{"compound": "Hf2ZrSSe5", "space_group": "Cm", "system": "-1% biaxial strain in the (001) plane", "method": "rVV10", "frequency of the lowest Γ-point optical mode (negative values denote imaginary frequencies) [1/cm]": 52.26}
{"compound": "Ti4Ag", "space_group": "I4/mmm", "method": "r²SCAN+SOC", "mean density of states in a window of roughly ±0.2 eV centred on EF [states/eV per atom]": 1.215}
{"compound": "Ca2InGaN2", "space_group": "P4mm", "system": "at 3 GPa", "method": "hybrid DFT (HSE06)", "remark": "without LO-TO splitting", "maximum zone-center phonon frequency (no LO-TO splitting) [1/cm]": 736}
{"compound": "VZrCrRu", "space_group": "P4mm", "method": "OFR2", "formation energy [eV/atom]": -0.16}
{"compound": "TaB2", "space_group": "I41/amd", "method": "optB88-vdW", "mean density of states in a window of roughly ±0.2 eV centred on EF [states/eV per atom]": 0.305}
{"compound": "WMoS3Se", "space_group": "P3m1", "system": "+3.6% uniaxial strain along [0001]", "method": "r²SCAN+D3(BJ)", "frequency of the lowest Γ-point optical mode (negative values denote imaginary frequencies) [1/cm]": 21.77}
{"compound": "Ti2Rh", "space_group": "I4/mmm", "method": "DFT (r2SCAN)", "formation energy [eV/atom]": -0.68}
{"compound": "Y2C3N6", "space_group": "C2/m", "method": "hybrid DFT (HSE06)", "formation energy [eV/atom]": -0.85}
{"compound": "Mg2CdHgZnTe5", "space_group": "Cm", "method": "DFT (PBEsol)", "me* [m_0]": 0.09}
{"compound": "Ta2NbPt3Al6", "space_group": "Cmmm", "method": "PET-OMat-S (machine-learned potential)", "Hill shear modulus [GPa]": 54.77, "aggregate Young's modulus Y (VRH) [GPa]": 147.6, "max. Γ phonon freq. (computed cell) [1/cm]": 323.2, "polycrystalline Poisson's ratio ν (Hill average)": 0.347, "vL (polycrystal) [km/s]": 4.705, "S-wave velocity of the polycrystalline material [km/s]": 2.277}
{"compound": "ScBi3Se6", "space_group": "R3m", "method": "DFT-LDA", "remark": "doubtful: it includes the strain energy of another functional's geometry", "formation energy [eV/atom]": -0.66}
{"compound": "Au2CdGeTe4", "space_group": "I-42m", "method": "DFT (PBEsol)", "mean atomic volume [Å3/atom]": 30.9}